First-principles data

Within DFT-HSE06, In3RhZr3Ge2 (P-62m) is found to have a density of states N(E) averaged over approximately EF ± 0.2 eV of 0.583 states/eV per atom. ZrMg2N2 (P-3m1) (-3% uniaxial strain along [0001]) was studied in DFT-PBEsol, where its density of states N(E) averaged over approximately EF ± 0.2 eV equals 0.248 states/eV per atom, its total energy per atom referenced to zero strain equals 8.227 meV atom⁻¹ and its axial stress under uniaxial loading (tensile positive) equals -6.612 GPa. Within DFT (LDA), Rh2LaSi2C (I4/mmm) is found to have a density of states N(E) averaged over approximately EF ± 0.2 eV of 0.451 states/eV per atom. Li2AuZr (Pmm2) was studied in MS2, where its density of states N(E) averaged over approximately EF ± 0.2 eV equals 0.599 states/eV per atom and its mean carrier speed at the Fermi energy equals 3.832 10⁵ m/s.